First-principles data

1. cubic BaF2, started as C2/m: RPA@r2SCAN energy relative to the fluorite structure 0.510 meV/atom